Calculated properties

* NbVF$_6$ (space group P-1): r2SCAN+U effective density of states at the valence band edge at 300 K 3.5e+20 cm^-3, valence-band separation E$_{v1}$ − E$_{v2}$ within the VBM spin channel 0.49 eV